DFT results

HISS gives InB3N4 in P-4m2 a theoretical min. direct gap of 3.531 eV.
vdW-DF3-opt2 predicts that GeNiRuSiSr in C2221, orthorhombic has a density of states N(E) averaged over approximately EF ± 0.4 eV of 0.452 states/eV per atom and a ΔE_mix vs. I-4m2 SrNiRuGe2 and I-4m2 SrNiRuSi2 of -3.370 meV per atom.
PBEsol+DMFT gives CoPd5 in P-62m, hexagonal ((10-10)-plane biaxial strain: +2.25%, cell clamped out of plane) a largest long-lived d-shell local moment in the paramagnetic state of 1.966 μB and a largest unscreened (instantaneous) d-shell local moment of 2.075 μB.
DD-RSH-CAM predicts that InS3Y in R3c, rhombohedral has a theoretical electronic band gap of 2.84 eV.
SevenNet-l3i5 (machine-learned potential) predicts that Pt2CoNi in C2/m has a heat of formation of -0.04 eV atom⁻¹.
PET-MAD-S 1.6 (machine-learned potential) gives B2GaP3 in P3m1, trigonal ((0001) in-plane biaxial strain of -0.8%) an elastic strain energy of 1.547 meV per atom and a mean biaxial stress (tension positive) of -2.230 GPa.
optB88-vdW predicts that Zr2VB4 in Immm (remark: doubtful: it includes the strain energy of another functional's geometry) has a heat of formation of -0.66 eV atom⁻¹.
LAK gives CrB-type SiZr (remark: doubtful) an average Fermi velocity of 5.038 10⁵ m/s.